r2SCAN meta-GGA predicts that AgBrI3Na3 in Pm-3m, No. 221 has an electron band mass of 0.25 mₑ.
DFT (PBEsol) gives Al2AsO8Ta in Cmmm, No. 65 an electron band mass of 0.59 mₑ.
r2SCAN meta-GGA predicts that Cl2HRb in I4/mcm, No. 140 has an electron band mass of 0.43 mₑ.
EV93 gives I6K2Te in Fm-3m, No. 225 an electron band mass of 0.31 mₑ.
AM05 predicts that Ag2BaMgO8V2 in P-3, No. 147 has an electron band mass of 0.77 mₑ.
DFT (PBEsol) predicts that Cl6FrKTi in F-43m, No. 216 has an electron band mass of 2.37 mₑ.
DFT (PBEsol) predicts that GeMgO3 in R32, No. 155 has an electron band mass of 0.30 mₑ.
r2SCAN+D3(BJ) predicts that Mg2V2I3Br5 in Cm (remark: not the ground state; doubtful) has an electron band mass of 1.50 mₑ.